First-principles data

When a vacant Si site near the interface of SiO2 on 4H-SiC(11-20) (interface 1, 5.3 Å deep in SiC (4H polytype), site with C coordination number 4) is calculated with r2SCAN (remark: one site in one model; the defect moves or rebonds away from this site; the same calculation in HSE06 missed its lab check), the ε(+2/+1) − E_VBM, 4H-SiC is 0.90 eV and the ε(+1/-1) − E_VBM, 4H-SiC is 1.38 eV.
When a near-interfacial C_i defect in the Al2O3-on-4H-SiC(0001) structure (3.6 Å into the 4H-SiC from interface 2, the C face, (000-1), of 4H-SiC against Al2O3, bonded to 1 C + 3 Si at charge +2, bonded to 1 C + 3 Si at charge -2) is calculated with HSE06 (remark: one site in one model; not converged with the cell's size; this method missed its lab check), the ε(+2/0) − E_VBM, 4H-SiC is 1.07 eV, the E_C − E(+2/0) for 4H-SiC is 2.07 eV, the thermodynamic transition level ε(+2/0) relative to the valence band maximum of amorphous Al2O3 is 3.59 eV, the (+2/0) charge transition level below the CBM of amorphous Al2O3 is 1.85 eV, the ε(0/-1) − E_VBM, 4H-SiC is 1.93 eV and the E_C − E(0/-1) for 4H-SiC is 1.20 eV.